First-principles data

With r²SCAN, we obtain for K2Ag4Se3 (No. 12) an average partial charge on potassium by Bader partitioning of 0.81 e, an average partial charge on silver by Bader partitioning of 0.23 e and an average partial charge on selenium by Bader partitioning of -0.85 e.
Calculations on MgPd6Au5 (No. 65) with r²SCAN yield an average partial charge on magnesium by Bader partitioning of 1.61 e, an average partial charge on palladium by Bader partitioning of -0.11 e and an average partial charge on gold by Bader partitioning of -0.19 e.
With r²SCAN, we obtain for Zr3NbAl8 (R3m) an average partial charge on zirconium by Bader partitioning of 0.99 e, an average partial charge on niobium by Bader partitioning of 0.16 e and an average partial charge on aluminum by Bader partitioning of -0.39 e.
Calculations on Sc3Au4In (No. 123) with r²SCAN yield an average partial charge on scandium by Bader partitioning of 1.66 e, an average partial charge on gold by Bader partitioning of -1.36 e and an average partial charge on indium by Bader partitioning of 0.44 e.
With r2SCAN+U, we obtain for CaCr2O4 (calcium chromite) (No. 62) an average partial charge on calcium by Bader partitioning of 1.56 e, an average partial charge on chromium by Bader partitioning of 1.84 e and an average partial charge on oxygen by Bader partitioning of -1.31 e.
Calculations on Cu3NiBr8 (No. 12) with r2SCAN+U+rVV10 yield an average partial charge on copper by Bader partitioning of 0.82 e, an average partial charge on nickel by Bader partitioning of 1.01 e and an average partial charge on bromine by Bader partitioning of -0.43 e.
Calculations on W3MnB4 (No. 25) with r²SCAN yield an average partial charge on tungsten by Bader partitioning of 0.81 e, an average partial charge on manganese by Bader partitioning of 0.75 e and an average partial charge on boron by Bader partitioning of -0.80 e.
With r2SCAN+rVV10, we obtain for BaPd2As (No. 141) an average partial charge on barium by Bader partitioning of 1.42 e, an average partial charge on palladium by Bader partitioning of -0.47 e and an average partial charge on arsenic by Bader partitioning of -0.48 e.
Calculations on Ba2Rh5Ga4 (No. 69) with r²SCAN yield an average partial charge on barium by Bader partitioning of 1.27 e, an average partial charge on rhodium by Bader partitioning of -0.74 e and an average partial charge on gallium by Bader partitioning of 0.29 e.
With r2SCAN+rVV10, we obtain for C14H13BrO3 (No. 2) an average partial charge on carbon by Bader partitioning of 0.19 e, an average partial charge on hydrogen by Bader partitioning of 0.07 e, an average partial charge on oxygen by Bader partitioning of -1.19 e and an average partial charge on bromine by Bader partitioning of 0.04 e.
Calculations on Mg2InGa (No. 123) with r²SCAN yield an average partial charge on magnesium by Bader partitioning of 1.47 e, an average partial charge on indium by Bader partitioning of -1.53 e and an average partial charge on gallium by Bader partitioning of -1.42 e.
Calculations on ScCoGe (No. 189) with r²SCAN yield an average partial charge on scandium by Bader partitioning of 1.55 e, an average partial charge on cobalt by Bader partitioning of -0.30 e and an average partial charge on germanium by Bader partitioning of -1.25 e.
Calculations on Sc2Ru5GeSi2 (No. 127) with r²SCAN yield an average partial charge on scandium by Bader partitioning of 1.63 e, an average partial charge on ruthenium by Bader partitioning of -0.95 e, an average partial charge on germanium by Bader partitioning of 0.13 e and an average partial charge on silicon by Bader partitioning of 0.69 e.
Calculations on HfZr2Ni3PdAs4 (No. 6) with r²SCAN yield an average partial charge on hafnium by Bader partitioning of 1.72 e, an average partial charge on zirconium by Bader partitioning of 1.59 e, an average partial charge on nickel by Bader partitioning of -0.17 e, an average partial charge on palladium by Bader partitioning of -0.51 e and an average partial charge on arsenic by Bader partitioning of -0.97 e.
Calculations on Fr2SiSb2 (No. 72) with r2SCAN+rVV10 yield an average partial charge on francium by Bader partitioning of 0.72 e, an average partial charge on silicon by Bader partitioning of 0.10 e and an average partial charge on antimony by Bader partitioning of -0.77 e.
Calculations on Ca3SnI8 (No. 166) with r2SCAN+rVV10 yield an average partial charge on calcium by Bader partitioning of 1.52 e, an average partial charge on tin by Bader partitioning of 0.96 e and an average partial charge on iodine by Bader partitioning of -0.69 e.